{"formula": "Ru2Co3NiAl6", "sg": "Pmmm", "xc": "r2SCAN", "lattice parameter a [angstrom]": 2.924, "cell length b [angstrom]": 5.769, "lattice parameter c [angstrom]": 8.593}